Fe2Co3Ga (P-3m1) by r2SCAN, from the Fermi surface => average plasma frequency ωp 5.38 eV
Tb₂FeCo₃ (R-3m, No. 166) by r2SCAN, from the Fermi surface => average plasma frequency ωp 3.33 eV
CeNiPb (Pnma, No. 62) by r2SCAN, from the Fermi surface => average plasma frequency ωp 1.85 eV
Co₂CrAl (Fm-3m, No. 225) by r2SCAN, from the Fermi surface => average plasma frequency ωp 2.87 eV